CsMgP in P4/nmm was studied in HSE06 hybrid DFT, where its calculated band gap equals 2.05 eV. KTb3Cu8Si8 (potassium terbium copper silicide) in P4/mmm, no. 123 was studied in r2SCAN meta-GGA (remark: 4f levels left out), where its calculated band gap equals 0.00 eV. Within r²SCANh, Ag31Cu(SO4)8Te8 in P1 is found to have a calculated band gap of 1.66 eV. TaRhGe in F-43m was studied in HSE06 hybrid DFT, where its calculated band gap equals 1.74 eV.